Calculated properties

the junction between InGaAs (In content 81.25%) and InAs grown on GaP₀.₁₈₇₅Sb₀.₈₁₂₅(001) was studied in HSE06 + SOC, where its conduction-band edge of the second layer above that of the first layer equals -0.038 eV, its valence-band edge of the first layer above that of the second layer equals -0.048 eV, its calculated energy gap of the first layer equals 0.402 eV and its calculated energy gap of the second layer equals 0.315 eV. Within r2SCAN+rVV10, Pnma LaFeO₃(100) with a Pm3̄m TiIr₃(110) overlayer is found to have a minimum interfacial distance of 1.83 Å and an interfacial dipole of -0.07 eV. the junction between MgSSe (Se content 50%) and HgMgSe (Hg content 12.5%) grown on InP(001) was studied in HSE06 + SOC, where its conduction-band edge of the second layer above that of the first layer equals -0.682 eV, its valence-band edge of the first layer above that of the second layer equals -0.476 eV, its calculated energy gap of the first layer equals 3.788 eV and its calculated energy gap of the second layer equals 2.630 eV. Within r2SCAN+rVV10 with HSE06 band edges, Fm3̄m Li₂O(111) on P6₃/mmc AgCoO₂(0001) is found to have a valence-band edge of the film above that of the substrate of -2.78 eV and a conduction-band edge of the film above that of the substrate of 1.09 eV. the junction between CaZr₀.₅Sn₀.₅O₃ and LaScO₃ grown on LaScO₃(001) was studied in a dielectric-dependent hybrid + SOC (remark: this method failed a lab check: barrier for electrons), where its conduction-band edge of the second layer above that of the first layer equals 0.422 eV. Fd3̄m La₂Hf₂O₇(110) with a P6₃/mcm Y₅Si₃(101̄0) overlayer was studied in r2SCAN+rVV10 (remark: this method failed a lab check: work of separation), where its work of separation W_sep equals 1.13 J m-2. Within r2SCAN+rVV10, Pmn2₁ Ag₃PS₄(100) with an I4/mmm Ba₂PbO₄(001) overlayer is found to have a work of separation W_sep of 0.69 J m-2, a minimum interfacial distance of 2.02 Å and an interfacial dipole of -1.70 eV. Within r2SCAN with HSE06's opening, a-SiO₂/largely crystalline HfO₂ with a mixed TiO_x–TbO_x layer (75% Ti, 25% Tb) (remark: a learned potential made the glass; 4f levels left out) is found to have a calculated slab band gap of 4.315 eV.